Simulation summary

formula, symmetry, theory, mean electron effective mass [m_e]
tetragonal Cu1 Na2 P1 S4, I-4, GGA-PBEsol, 0.31
monoclinic MnNb2O6 (manganese niobium oxide), C2/m, PBEsol+U, 1.42
rhombohedral Al3 Ga1 P2 Sb2, R3m, HSE, 0.14
orthorhombic Hg1 Mg3 Se2 Te2, Amm2, GGA-PBEsol, 0.10